Calculated properties

When the gas-phase ion-pair formation e⁻ + Mo(PhEt)(CO) → Mo(CO)⁻ + PhEt⁺ + e⁻ (PhEt: ethylbenzene) is calculated with PBE0-D3(BJ)//ωB97X-D3(BJ) (remark: not checked against measurements; the double hybrid and the other functionals disagree; a ground state's spin is unsure), the minimum energy thermochemically required for the reaction at 0 K is 10.40 eV.
We ran PBE0-D3(BJ)//ωB97X-D3(BJ) on the gas-phase dissociative electron attachment e⁻ + LiF → Li⁻ + F (remark: not checked against measurements) and found that its minimum energy thermochemically required for the reaction at 0 K is 5.12 eV.
When the gas-phase dissociative electron attachment e⁻ + Ir(MeCp)(CO) → Ir(CO)⁻ + MeCp is calculated with ωB97M-V//ωB97X-D3(BJ) (remark: not checked against measurements; a ground state's spin is unsure), the minimum energy thermochemically required for the reaction at 0 K is 2.27 eV.
When the electron-induced loss of a singly charged iodine cation from gas-phase SbI3 leaving neutral SbI2 and 2 free electrons is calculated with CCSD(T)//ωB97X-D3(BJ) (remark: not checked against measurements), the minimum energy thermochemically required for the reaction at 0 K is 12.23 eV.
When the gas-phase dissociative ionization e⁻ + mmp → CH3OCH2C(O)CH3⁺ + CH3 + 2 e⁻ (parent molecule: 1-methoxy-2-methyl-2-propoxyl radical) is calculated with ωB97M-V//ωB97X-D3(BJ) (remark: not checked against measurements), the minimum energy thermochemically required for the reaction at 0 K is 9.18 eV.
We ran r2SCAN-D4//ωB97X-D3(BJ) on the gas-phase electron-impact dissociative ionization e + Fe(CO)4 → Fe(CO)3⁺ + CO + 2e (remark: not checked against measurements; a ground state's spin is unsure) and found that its minimum energy thermochemically required for the reaction at 0 K is 9.51 eV.
We ran B2GP-PLYP-D3(BJ)//ωB97X-D3(BJ) on the gas-phase dissociative ionization e⁻ + HfH2 → HfH⁺ + H + 2 e⁻ (remark: not checked against measurements) and found that its minimum energy thermochemically required for the reaction at 0 K is 9.56 eV.
When dissociative ionization of gaseous FeCl by electron impact to form Fe⁺ + Cl + 2 e⁻ is calculated with B2GP-PLYP-D3(BJ)//ωB97X-D3(BJ) (remark: not checked against measurements; a ground state's spin is unsure), the minimum energy thermochemically required for the reaction at 0 K is 11.19 eV.